DFT results

Task: estimate the ωB97X-D3(BJ) result for the reactant-side complex (gas-phase oxidative addition, MoBr$_4$ + CH$_3$OH → MoH(CH$_3$O)Br$_4$) (total spin 1).
Answer: O-H bond length (bond that breaks during the reaction) 0.97 Å, Mayer bond order for the oxygen–hydrogen bond that undergoes cleavage in the reaction 0.94, separation of the molybdenum and oxygen atoms between which the reaction forms a bond 2.26 Å, molybdenum-oxygen bond order from Mayer analysis for the bond that the reaction forms 0.28, separation of the molybdenum and hydrogen atoms between which the reaction forms a bond 2.75 Å and molybdenum-hydrogen bond order from Mayer analysis for the bond that the reaction forms 0.00

Task: estimate the ωB97X-D3(BJ) result for the transition state of the gas-phase oxidative addition Rh(hfac)(CO)2 + H2O → RhH(hfac)(OH)(CO)2 (singlet path; hfac: hexafluoroacetylacetonate).
Answer: breaking oxygen–hydrogen bond distance 1.49 Å, Mayer bond order of the breaking O–H bond 0.31, interatomic distance R(Rh-O) of the incipient bond 2.02 Å, Mayer's bond order for the nascent rhodium-oxygen bond 0.65, interatomic distance R(Rh-H) of the incipient bond 1.57 Å and Mayer's bond order for the nascent rhodium-hydrogen bond 0.67

Q: What does ωB97X-D3(BJ) give for the oxidative addition Ru(CH$_2$CHCH$_2$)$_2$(g) + H$_2$O(g) → RuH(CH$_2$CHCH$_2$)$_2$(OH)(g)?
A: The oxygen–hydrogen distance across the broken bond in the product is 2.66 Å, the BO_Mayer(O–H) of the broken bond in the product is 0.02, the length of the newly formed Ru–O bond in the product is 1.96 Å, the Mayer bond order of the new Ru-O bond in the product is 0.86, the length of the newly formed Ru–H bond in the product is 1.53 Å and the Mayer bond order of the new Ru-H bond in the product is 0.94.

Q: What does ωB97X-D3(BJ) give for the gas-phase oxidative addition Ir(hfac)(CO)$_2$ + CH$_3$OH → IrH(CH$_3$O)(hfac)(CO)$_2$ (hfac: hexafluoroacetylacetonate)?
A: The oxygen–hydrogen distance across the broken bond in the product is 2.59 Å, the BO_Mayer(O–H) of the broken bond in the product is 0.00, the length of the newly formed Ir–O bond in the product is 1.98 Å, the Mayer bond order of the new Ir-O bond in the product is 0.70, the length of the newly formed Ir–H bond in the product is 1.56 Å and the Mayer bond order of the new Ir-H bond in the product is 0.89.

Q: What does ωB97X-D3(BJ) give for the reactant complex of the gas-phase oxidative addition NiCl2 + CH3OH → NiH(CH3O)Cl2 (triplet)?
A: The O-H bond length (bond that breaks during the reaction) is 0.97 Å, the Mayer bond order for the oxygen–hydrogen bond that undergoes cleavage in the reaction is 0.94, the separation of the nickel and oxygen atoms between which the reaction forms a bond is 2.02 Å, the nickel-oxygen bond order from Mayer analysis for the bond that the reaction forms is 0.36, the separation of the nickel and hydrogen atoms between which the reaction forms a bond is 2.47 Å and the nickel-hydrogen bond order from Mayer analysis for the bond that the reaction forms is 0.00.